First-principles data

diamond (C), Zr substitutional, charge -1, spin 1/2, about D2d symmetry, nucleus: C with 4 C at 1.49 to 1.57 Å, 2.58 Å from the atom with the most spin, mean of 4 alike; r²SCAN on HSE06 geometries (remark: in a test radical the isotropic part was over 25% off the all-electron value); ¹³C Fermi contact term a: -1.97 MHz; dipolar part of the ¹³C hyperfine interaction, (A∥ − A_iso)/2: 0.58 MHz
4H-SiC, Pd-on-Si substitution, 4H polytype, charge -1, spin 3/2, on the hexagonal site of Si, about C3v symmetry, nucleus: C with 3 Si at 1.84 Å and 1 Pd at 2.08 Å, 2.08 Å from the atom with the most spin, mean of 3 alike; DD-PBE0 on HSE06 geometries; ¹³C Fermi contact term a: 12.0 MHz; dipolar part of the ¹³C hyperfine interaction, (A∥ − A_iso)/2: 8.28 MHz; Voronoi spin population of the atom: 0.315 electrons
sapphire (Al2O3), C–C complex (C_O–C_O), charge -1, spin 1/2, about C1 symmetry, nucleus: C with 1 C at 1.59 Å and 3 Al at 1.94 to 1.99 Å, part of the defect and with the most spin; DD-PBE0 on HSE06 geometries; ¹³C Fermi contact term a: 55.1 MHz; dipolar part of the ¹³C hyperfine interaction, (A∥ − A_iso)/2: 50.5 MHz; Voronoi spin population of the atom: 0.536 electrons
monoclinic HfO2 (space group P21/c), C on O's site next to Nb on Hf's site, charge -2, spin 1/2, on the O site with 4 Hf at a mean 2.20 Å, about C1 symmetry, nucleus: C with 1 Nb at 1.99 Å and 3 Hf at 2.15 to 2.20 Å, part of the defect, 1.99 Å from the atom with the most spin; r²SCAN on HSE06 geometries (remark: in a test radical the isotropic part was over 25% off the all-electron value); ¹³C Fermi contact term a: -12.2 MHz; dipolar part of the ¹³C hyperfine interaction, (A∥ − A_iso)/2: -3.03 MHz
ZB InP, C–C complex (C_P–C_P), charge +1, spin 1/2, about Cs symmetry, nucleus: C with 1 C at 1.26 Å and 3 In at 2.34 to 2.57 Å, part of the defect, 5.12 Å from the atom with the most spin; hybrid DFT (HSE06) (remark: this charge is never the stable one); ¹³C Fermi contact term a: -1.06 MHz; dipolar part of the ¹³C hyperfine interaction, (A∥ − A_iso)/2: 0.00 MHz; Voronoi spin population of the atom: -0.001 electrons; net p-electron spin within the atom's projector augmented-wave sphere: -0.001 electrons
ordered Hf0.5Zr0.5O2 (space group No. 7), W–C complex (W_Hf–C_O), polar orthorhombic phase, Hf and Zr in alternate (001) planes, charge +1, spin 1/2, on the O site with 2 Hf and 1 Zr at a mean 2.11 Å, about C1 symmetry, nucleus: C with 1 W at 1.85 Å, 1 Hf at 2.36 Å and 1 Zr at 2.36 Å, part of the defect and with the most spin; DD-PBE0 on HSE06 geometries (remark: this charge is never the stable one); ¹³C Fermi contact term a: 29.2 MHz; dipolar part of the ¹³C hyperfine interaction, (A∥ − A_iso)/2: 43.8 MHz; Voronoi spin population of the atom: 0.522 electrons